First-principles data

[r²SCAN] BaY2Pd3 (space group Cmcm): mass per unit volume = 6.90 g cm⁻³, ΔE vs. competing phases = 35 meV per atom, cohesive energy of the solid = 4.54 eV atom⁻¹, N(EF) = 0.56 per eV per atom
[r²SCAN] Ca2Nb2O7 (space group Fd-3m): mass per unit volume = 4.42 g cm⁻³, ΔE vs. competing phases = 40 meV per atom, cohesive energy of the solid = 6.52 eV atom⁻¹; vs measured: Ca2Nb2O7 (phase not stated): density = 4.39 g/cm³